A surface Al atom (bonded to 3 O, and to O of the adsorbate; 0.5 Å above the adsorbate-free surface's top heavy atom) beside intact adsorbed CF3COOH on clean (0001) face of Al2O3 in the alpha phase (coverage 0.73 per nm²) was studied in HSE06 ΔSCF on r2SCAN+rVV10 geometries (remark: its lab check passed, but had no case like this; at best metastable, as a reacted form is lower; a bond of the surface opens), where its Al 2p3/2 CLS relative to the substrate component equals 0.05 eV.